LiCu₆O₈ (space group #7) was studied in r2SCAN, where its shear modulus G equals 24 GPa and its Young's modulus (Y) equals 64 GPa.
Within r2SCAN, Ca₂MnIr₂ (space group #71) is found to have a cell volume per atom of 20.6 Å³ per atom.